α-cristobalite SiO2(101) surface with 4.9 single silanol groups per nm², band of the bend of CH bonded to two C and Hf (mixed with the C-C stretch of CH bonded to two C and Hf; the 4th highest in wavenumber of 6 such; 2 modes per cell) at the reacting site before the step O-Hf(C5H5)(NMe2)(OH)* + H2O → O-Hf(C5H5)(OH)2* + HNMe2 (earlier: HfCp(NMe2)3 binds at O-H and loses NMe2 as HNMe2, then H2O replaces the grafted group's NMe2 with OH, releasing HNMe2), 1.6 nm² cell | PBEsol (remark: not checked against measurements; rough, from few k-points) | integrated IR absorption intensity per cell, summed over both in-plane polarisations 21 km/mol